DFT-r2SCAN gives the Li₂PdO₂(010) surface (Immm) (film thickness 7.6 Å) a surface energy of 0.74 J/m².

MACE-MPA-0 (machine-learned potential) gives the (10-10) surface of Ni2In3 (P-3m1) (7.7 Å film) a surface energy of 1.06 J/m².

RPBE gives the ε-FeSi-type nickel monosilicide(001) surface (film thickness 8.9 Å) (remark: doubtful: it includes the strain energy of another functional's geometry) a surface energy of 0.73 J/m².

SevenNet-0 (machine-learned potential) predicts that the hexagonal zinc selenide(101̄0) surface (film thickness 3.4 Å) has a surface energy of 0.23 J/m². Experimentally, ZnSe (F-43m) has a surface energy of 0.6 J/m² ((110) face, fracture energy, fracture experiments).

DFT-r2SCAN predicts that the Ga₂AsSb(112̄0) surface (P3m1) (film thickness 4.2 Å) has a surface energy of 0.43 J/m².

vdW-DF gives the lithium arsenide(110) surface (Fm3̄m) (film thickness 10.8 Å) (remark: doubtful: it includes the strain energy of another functional's geometry) a surface energy of 0.78 J/m².

MACE-MPA-0 (machine-learned potential) gives the LaNi₂Ge₂(100) surface (I4/mmm) (film thickness 4.2 Å) a surface energy of 1.12 J/m².

DFT-PBEsol predicts that the RhPb₂(101) surface (I4/mcm) (film thickness 11.2 Å) (remark: doubtful: it includes the strain energy of another functional's geometry) has a surface energy of 0.76 J/m².

DFT-PBEsol gives the SnSiO₄(100) surface (Pmn2₁) (film thickness 6.0 Å) (remark: doubtful: it includes the strain energy of another functional's geometry) a surface energy of 1.29 J/m².

DFT-PBE predicts that the (0001) surface of SnO2 (P3121) (6.4 Å film) has a surface energy of 0.76 J/m².

DFT-PBE gives the omega-phase titanium(0001) surface (film thickness 12.1 Å) a surface energy of 1.86 J/m². Measurements on Ti (P63/mmc) find a mean surface energy of 1.7 J/m².

PET-MAD-S 1.6 (machine-learned potential) gives the rubidium hexafluorostannate(101̄0) surface (P3̄m1) (film thickness 21.4 Å) a surface energy of 0.25 J/m².

DFT-PBE gives the (110) surface of TaMnIrAl (F-43m) (8.5 Å film) (remark: doubtful: it includes the strain energy of another functional's geometry) a surface energy of 2.52 J/m².

PET-MAD-S 1.6 (machine-learned potential) predicts that the (010) surface of GaAlSb2 (Cm) (4.4 Å film) has a surface energy of 0.52 J/m².

DFT-PBEsol gives the GaAlO₃(101̄1) surface (R3̄) (film thickness 12.1 Å) a surface energy of 1.94 J/m².

DFT (LDA) gives the (100) surface of RuPd2NiGe2 (P4/nmm) (5.5 Å film) (remark: doubtful: it includes the strain energy of another functional's geometry) a surface energy of 1.73 J/m².

SevenNet-0 (machine-learned potential) predicts that the PtPdSi₂(010) surface (Pmc2₁) (film thickness 6.0 Å) has a surface energy of 1.34 J/m².

DFT-PBE predicts that the titanium monosilicide(010) surface (Cmmm) (film thickness 12.3 Å) (remark: doubtful: it includes the strain energy of another functional's geometry) has a surface energy of 1.11 J/m².

PET-MAD-S 1.6 (machine-learned potential) predicts that the Ti₆GaAl₅(001) surface (C2/m) (film thickness 17.8 Å) has a surface energy of 1.91 J/m².

DFT-PBEsol predicts that the AgCuAl(100) surface (Imm2) (film thickness 4.5 Å) has a surface energy of 1.51 J/m².

SevenNet-l3i5 (machine-learned potential) predicts that the RhCoAl₂(110) surface (P4/mmm) (film thickness 6.2 Å) has a surface energy of 1.77 J/m².

DFT-PBE gives the MgZnO₂(112̄0) surface (P3m1) (film thickness 8.2 Å) a surface energy of 1.11 J/m².

optB88-vdW gives the orthorhombic magnesium silicon nitride(010) surface (Pna2₁) (film thickness 6.5 Å) (remark: doubtful: it includes the strain energy of another functional's geometry) a surface energy of 2.24 J/m².

WC gives the Li₃In(110) surface (Fm3̄m) (film thickness 7.0 Å) (remark: doubtful: it includes the strain energy of another functional's geometry) a surface energy of 0.68 J/m².